When TiVO3 [R3c] is calculated with PBE, the lattice constant a is 5.031 Å, the lattice constant c is 14.41 Å, the density is 4.632 g/cm³, the mean distance to the nearest neighbour is 1.968 Å, the shortest distance from O to its first shell of neighbours is 1.950 Å and the longest distance from O to its first shell of neighbours is 2.134 Å.

We ran PBE on rhombohedral Cs$_{2}$O [R-3m] and found that its lattice constant a is 4.264 Å, its lattice constant c is 22.43 Å, its density is 3.975 g/cm³, its mean distance to the nearest neighbour is 2.893 Å, its shortest distance from O to its first shell of neighbours is 2.893 Å and its longest distance from O to its first shell of neighbours is 2.893 Å. In experiments on it, a = 4.25, c = 18.967 Å (anti-CdCl2 type) and the density is 4.65 g/cm³.

When rhombohedral GaAlO$_{3}$ [R3c] (+1% biaxial strain in the (0001) plane) is calculated with LDA, the lattice constant a is 4.899 Å, the lattice constant c is 13.01 Å, the density is 5.333 g/cm³, the mean distance to the nearest neighbour is 1.882 Å, the shortest distance from O to its first shell of neighbours is 1.874 Å and the longest distance from O to its first shell of neighbours is 2.081 Å.

We ran PBEsol on trigonal TaSi$_{3}$C$_{4}$ [P3m1] and found that its lattice constant a is 3.136 Å, its lattice constant c is 21.13 Å, its density is 5.778 g/cm³, its mean distance to the nearest neighbour is 1.927 Å, its shortest distance from Si to its first shell of neighbours is 1.890 Å and its longest distance from Si to its first shell of neighbours is 1.919 Å.

We ran PBE on orthorhombic Ni$_{2}$TlSb [Cmc2$_{1}$] and found that its lattice constant a is 8.040 Å, its lattice constant b is 6.894 Å and its lattice constant c is 10.04 Å.

We ran PBE on hexagonal IrCuAl$_{6}$ [P-6m2] (at 10 GPa) and found that its lattice constant a is 4.235 Å, its lattice constant c is 7.477 Å, its density is 5.971 g/cm³, its mean distance to the nearest neighbour is 2.446 Å, its shortest distance from Ir to its first shell of neighbours is 2.445 Å and its longest distance from Ir to its first shell of neighbours is 2.772 Å.

When Ge2Sb4SeTe7 [Cm] (-1.6% uniaxial strain along [010]) is calculated with r2SCAN+rVV10, the lattice constant a is 28.14 Å, the lattice constant b is 4.147 Å, the lattice constant c is 7.318 Å, the density is 6.269 g/cm³, the mean distance to the nearest neighbour is 2.934 Å and the shortest distance from Te to its first shell of neighbours is 2.793 Å.

We ran PBEsol on orthorhombic YScAlN$_{3}$ [Imm2] and found that its lattice constant a is 3.142 Å, its lattice constant b is 4.630 Å, its lattice constant c is 9.442 Å, its density is 4.905 g/cm³ and its mean distance to the nearest neighbour is 2.153 Å.

When cubic NbN is calculated with PBE, the lattice constant a is 4.410 Å, the density is 8.280 g/cm³, the mean distance to the nearest neighbour is 2.205 Å and the shortest distance from Nb to another atom is 2.205 Å. Experimentally, it has a = 4.39 Å (δ, cubic) and a density of 8.47 g/cm³ (fcc).

We ran rev-vdW-DF2 on trigonal HfSnS$_{3}$Se [P3m1] (+2.4% uniaxial strain along [1-100]) and found that its lattice constant a is 3.747 Å, its lattice constant c is 11.83 Å, its density is 5.532 g/cm³, its mean distance to the nearest neighbour is 2.591 Å, its shortest distance from S to its first shell of neighbours is 2.549 Å and its longest distance from S to its first shell of neighbours is 2.628 Å.

We ran PBE on tetragonal Pb$_{2}$SnTiO$_{6}$ [P4mm] (+1.2% uniaxial strain along [110]) and found that its lattice constant a is 5.699 Å, its lattice constant c is 4.267 Å, its density is 8.114 g/cm³, its mean distance to the nearest neighbour is 2.068 Å, its shortest distance from Pb to its first shell of neighbours is 2.551 Å and its longest distance from Pb to its first shell of neighbours is 2.902 Å.

When wurtzite CdTe [P63mc] is calculated with LDA, the lattice constant a is 4.534 Å, the lattice constant c is 7.444 Å, the density is 6.014 g/cm³ and the mean distance to the nearest neighbour is 2.781 Å. In experiments on it, a = 4.57, c = 7.47 Å (hexagonal) and the density is 5.9 g/cm³ (wurtzite, 300 K).